| Compound | Space group | Functional | Result |
|---|---|---|---|
| W5Fe | P4/mmm | r2SCAN | DOS near EF (about ±0.2 eV) 0.467 states/eV per atom; spin polarization around the Fermi energy 1.45 %; max. atomic spin moment ms 2.550 Bohr magnetons |
| Nb2Pt3Zn | P4/mmm | HSE06 | DOS near EF (about ±0.4 eV) 0.333 states/eV per atom |
| tetragonal GaRu8 | I4/mmm | r2SCAN | formation energy from the elements 0.03 eV atom⁻¹ |
| Cs2Ag2SeTe | P4mm | mBJ | effective mass of electrons 0.29 m0 |